Computed values

r²SCAN predicts that the recoil ejection of MoH from the surface of (110) surface of molybdenum, initially bare, with 10.7 hydrogen atoms added per square nanometer (kick along the outward normal to the entire MoH group with the ligands it shares with neighbours, 10 Mo–Mo, 2 Mo–H and 2 H–Mo surface bonds, Mo 1.06 Å beneath the top atom, cell area 0.84 nm², 0 K) has an average QTAIM charge of the H atoms directly bonded to it before the impulse of -0.42 e and an average QTAIM charge of the Mo atoms directly bonded to it before the impulse of 0.16 e.